Ru(0001) at a terrace loading of 1.0 Cl/nm², etch step *RuCl2 + *Cl → RuCl3(g) (the Ru is an adatom, and takes Cl from the terrace), A = 1.01 nm² per surface cell by r2SCAN+rVV10 (remark: the saddle covers only part of the step; the saddle may be that of another motion) -> interatomic Ru-Cl distance in the activated complex (bond made by the reaction) 3.35 angstrom, Ru–Cl separation at the saddle point (shortest of 3 bonds broken in the reaction) 2.45 angstrom, length of the longest of 3 scissile Ru-Cl bonds in the transition-state geometry 3.55 angstrom, lower bound on ν‡, the imaginary frequency at the saddle point 38 cm⁻¹